## CaNiO3 in No. 140, (100) slab, 7.6 Å thick
vdW-DF2 results
remark: doubtful
work function: 6.17 eV

## SbNSe in No. 14
rev-vdW-DF2 results
hole mass (harmonic mean over directions): 0.265 m_e

## ScZrIn in No. 194, (10-10) slab, 13.0 Å thick
rev-vdW-DF2 results
remark: doubtful: the cells may differ in a second way, such as a distortion that only some of them made, so their differences needn't come from the stated change
density of states within about 0.2 eV of the Fermi level: 1.417 states/eV per atom

## perovskite SrHfS3 in Pnma, Pb substituting for Sr, 1 in 8
DFT (LDA) results
remark: doubtful: it includes the strain energy of another functional's geometry
substitution energy: 3.72 eV

## chalcopyrite CuGaS2 in I-42d, Ti substituting for Ga, 10% Ti
DFT-r2SCAN results
net spin moment of the cell: 1 μB
largest spin moment on one atom: 0.808 μB

## Cu2HfSe3 in P21/m, neutral Cu-on-Hf antisite, 24-atom cell
DFT (LDA) results
remark: doubtful
net spin moment of the cell: 0.001 μB
largest spin moment on one atom: 0.000 μB

## MgCo6SbAs3 in No. 187
DFT-HSE06 results
density of states within about 0.4 eV of the Fermi level: 0.255 states/eV per atom
spin polarisation near the Fermi level: 4.57 %
largest spin moment on one atom: 1.755 μB

## AgCoCl3, two-dimensional (2D) nanosheet
HSEsol results
ionization potential: 7.41 eV

## CaO3 in No. 41, (100) slab, 11.3 Å thick
BEEF-vdW results
calculated smallest direct gap: 2.548 eV

## VPd5 in No. 65, (010) slab, 5.7 Å thick
HISS results
calculated band gap: 0.00 eV

## K4ThO4 in C2/m, (010) surface, 7.5 Å film
HSEsol+SOC results
electron affinity: 1.10 eV

## Cu4MnSe4 in No. 121, (001) slab, 16.7 Å thick
BLYP results
net moment: 0.33 μB per atom

## CaInN in No. 129
optB88-vdW results
density of states within about 0.2 eV of the Fermi level: 0.126 states/eV per atom

## LuCuO2 in No. 166, substitutional Zr impurity at the Lu site, substituted fraction x = 1/7
r2SCAN+D3(BJ)-ATM results
calculated widest gap near the Fermi level: 2.295 eV
calculated gap between filled and empty levels: 0.044 eV

## SrCa2Zn2 in No. 127, substitutional Ga impurity at the Zn site, substituted fraction x = 1/12
PET-OMAD-S (machine-learned potential) results
substitution energy: -0.48 eV

## HgZn3Se3Te in No. 6
DFT-PBEsol results
calculated gap between filled and empty levels: 0.171 eV

## disodium peroxide in No. 64, (110) slab, 6.4 Å thick
DFT-HSE06 results
calculated band gap: 3.15 eV

## CsRhSeS in No. 160
DFT-HSE06 results
energy of mixing from CsRhSe2 and CsRhS2 in the R-3m structure: 5.603 meV/atom

## cotunnite hafnium dioxide in No. 62, substitutional Au impurity at the Hf site, substituted fraction x = 1/8
DFT-PBEsol results
net spin moment of the cell: 1 μB
largest spin moment on one atom: 0.282 μB

## ScPd2Sn in No. 194, (10-10) slab, 11.6 Å thick
MS0 results
remark: doubtful: it includes the strain energy of another functional's geometry
surface energy: 1.71 J/m²

## Mg2RhAl4Ge2 in No. 12, neutral Rh self-interstitial, 36 atoms/cell
DFT-PBEsol results
density of states within about 0.4 eV of the Fermi level: 0.227 states/eV per atom

## Mg2Si in Pnma, Sb substituting for Si, 1 in 16
DFT-r2SCAN results
density of states within about 0.4 eV of the Fermi level: 0.151 states/eV per atom

## CsAgRuBrCl5 in No. 1
PET-OMat-S (machine-learned potential) results
shear modulus (Hill average): 3.11 GPa
Young's modulus (Hill average): 8.49 GPa
highest zone-centre vibration of the computed cell: 305.3 cm⁻¹
energy of mixing from CsAgRuCl6 and CsAgRuBr6 in the P312 structure: -0.986 meV/atom
Poisson's ratio (Hill average): 0.364
longitudinal speed of sound in a polycrystal: 2.132 km/s

## Ta2W3S8Se2 in No. 1, substitutional vanadium impurity at the Ta site (site 2 of 2), substituted fraction x = 1/4
DFT (LDA) results
density of states within about 0.4 eV of the Fermi level: 0.278 states/eV per atom

## Hf2Pd3In in No. 164, (10-10) slab, 12.0 Å thick
DFT-r2SCAN results
mean distance to the nearest neighbour: 2.717 Å
distance between the film's outermost nuclei: 10.59 Å
shortest distance between two atoms: 2.644 Å

## Ti6AuAs2 in No. 189
HISS results
density of states within about 0.2 eV of the Fermi level: 0.435 states/eV per atom

## HfTi3C2N2 in No. 99, (110) slab, 8.7 Å thick
vdW-DF-C09 results
remark: doubtful: it includes the strain energy of another functional's geometry
surface energy: 1.82 J/m²

## Pd6CuGa in P4/mmm
DFT-r2SCAN results
lattice constant a: 5.463 Å
lattice constant c: 3.860 Å

## Ca3InGa in Cmcm, (001) surface, 10.5 Å film
vdW-DF-cx results
remark: doubtful: it includes the strain energy of another functional's geometry
surface energy: 0.81 J/m²

## Ga2GeBi in I-42d, neutral Ar interstitial, 32-atom cell, from the pure elements
PET-OMAD-S (machine-learned potential) results
defect formation energy: 0.91 eV

## Fe2Pd5Au in No. 55, neutral Pd vacancy (site 1 of 3), 32-atom supercell, referenced to the pure elements
DFT-r2SCAN results
defect formation energy: 1.49 eV

## VIr3 in Pm-3m, Zr substituting for V, 25% Zr
r2SCAN+SOC results
density of states within about 0.4 eV of the Fermi level: 0.542 states/eV per atom